crystal; space group; system; method; ΔEf [eV]
CaY₃Ag₄; P4/mmm, #123; neutral point defect V_Y (site 3 of 3), 32-atom cell, μi = μi(pure element); PET-OMAD-S (machine-learned potential); 2.24
ScPt₄Al₃; R-3m, #166; neutral point defect Pt_Sc, 32-atom cell, μi = μi(pure element); PET-OMat-S (machine-learned potential); 1.99
Ni₉Zn₂Sb; P4/mmm, #123; neutral point defect V_Ni (site 2 of 4), 48-atom cell, μi = μi(pure element); DFT (r2SCAN); 1.45
Zr₂AgAl; P4/mmm, #123; neutral point defect Zr_Ag, 32-atom cell, μi = μi(pure element); PET-OMAD-S (machine-learned potential); 0.77